r2SCAN predicts that a Zn atom (bonded to 5 O at 1.92 to 2.50 Å) in amorphous In-Ga-Zn oxide (In:Ga:Zn = 2:1:3) (defect-free, quenched sample 1) (remark: such values missed their lab check; a learned potential made the glass) has a C_Q(⁶⁷Zn) of -22.0 MHz and an EFG asymmetry parameter η of 0.53. LAK on r2SCAN geometries predicts that a Zn atom (bonded to 4 O; 3.97 Å from the defect) at an O vacancy holding one H (charge -1; as H on metal; the missing O was bonded to 1 In, 1 Ga and 2 Zn; nearest metals Zn at 1.6 Å, In at 1.6 Å, Zn at 2.1 Å, Zn at 2.4 Å and Ga at 2.9 Å) in In-Ga-Zn oxide (amorphous, 1:1:4 metal atomic ratio) (remark: such values missed their lab check; a learned potential made the glass; it may ionize in a larger cell; metals trap two of the electrons, and in HSE06 such forms are almost never as stable as charge +1; the sign means little, as η is near 1) has a C_Q(⁶⁷Zn) of 30.9 MHz. HSE06 on r2SCAN geometries gives a Zn atom (bonded to 4 O; 3.39 Å from the defect) at an O vacancy holding one H (charge +1; as H on metal; the missing O was bonded to 1 In, 1 Ga and 2 Zn; nearest metals Zn at 2.0 Å, Zn at 2.0 Å, In at 2.2 Å, Ga at 2.5 Å and Zn at 3.4 Å) in In-Ga-Zn oxide (amorphous, 1:1:2 metal atomic ratio) (remark: such values missed their lab check; a learned potential made the glass) a C_Q(⁶⁷Zn) of -25.5 MHz. r2SCAN predicts that a Zn atom (bonded to 4 O; 2.06 Å from the defect) at an O vacancy (charge +2; the missing O was bonded to 1 Ga and 3 Zn; nearest metals Zn at 2.1 Å, Ga at 2.3 Å, Zn at 2.5 Å, Zn at 2.6 Å and Zn at 3.1 Å) in In-Ga-Zn oxide (amorphous, 1:3:6 metal atomic ratio) (remark: such values missed their lab check; a learned potential made the glass; includes a lasting rearrangement of the glass) has a C_Q(⁶⁷Zn) of 29.6 MHz and an EFG asymmetry parameter η of 0.38.